[r2SCAN+rVV10] Li3AlAs2 in Ibam: E_form = -0.75 eV/atom
[HSE06 hybrid DFT] KNaTe in P4/nmm: computed band gap = 2.87 eV
[GGA-PBEsol] PdAlSi in F-43m: average volume per atom = 16.1 A^3/atom
[r2SCAN meta-GGA] Tl3(CO3)F in P6_3/m: crystal density = 7.82 g cm⁻³, E_hull (compound itself excluded from the hull) = 6 meV/atom, cohesive energy E_c = 4.29 eV/atom
[DD-r2SCANH with spin-orbit coupling] lead(II) oxide in C2/c: minimum direct energy gap less the fundamental gap with the dielectric-dependent hybrid DD-r²SCANH = 0.13 eV
[r2SCAN meta-GGA] RbNaPb2O3 in R32: E_form = -1.38 eV/atom
[HSE06 hybrid DFT] SnPO3F in P-3: computed minimum direct energy gap = 4.66 eV
[optB86b-vdW] As2PTe3I3 in P31m: total magnetic moment per atom = 0.00 μ_B/atom
[r2SCAN meta-GGA] TaO2F in Cc: high-frequency relative permittivity = 3.96, lowest zone-center optical phonon frequency = 60 cm⁻¹, ω_max(Γ) with LO–TO splitting = 1070 cm⁻¹, average frequency ω_avg of the polar lattice vibrations = 134 cm⁻¹
[r2SCAN meta-GGA] GeB2O5 in C222_1: total magnetic moment per atom = 0.00 μ_B/atom
[r2SCAN, of the electrons alone, at long wavelengths] V2O5 in P4/n: birefringence = 0.499, index of refraction = 2.373 [expt.: V2O5 (Pmmn): refractive index = 2.42]
[r2SCAN+rVV10] Li2MgPH in P4/mbm: E_form = -0.64 eV/atom
[r2SCAN+rVV10] NaCuS in P6_3/mmc: E_form = -0.79 eV/atom
[r2SCAN meta-GGA] cesium dititanate in C2/m: highest zone-centre vibrational wavenumber excluding the longitudinal-optical (LO) shift = 884 cm⁻¹, wavenumber of the most intense Raman band in the 120–400 cm⁻¹ region = 269 cm⁻¹, scattering efficiency S of the strongest band at Raman shifts from 120 to 400 cm⁻¹ = 194.3 10⁻⁹ per cm and steradian, total Raman dS/dΩ (non-LO modes, 120–400 cm⁻¹) = 458.4 10⁻⁹ per cm and steradian, peak area of the strongest Raman mode in the 120–400 cm⁻¹ region normalized to the area of the entire spectrum = 20 %
[GGA-PBEsol] Sr2PdTiO6 in C2/m: average volume per atom = 11.8 A^3/atom
[a learned potential, quasi-harmonic to first order, on a structure that the potential relaxed and DFT didn't] HfZr5 in P-62m: linear thermal expansion coefficient α_c at 300 K calculated with a machine learning interatomic potential = 9.1 10⁻⁶/K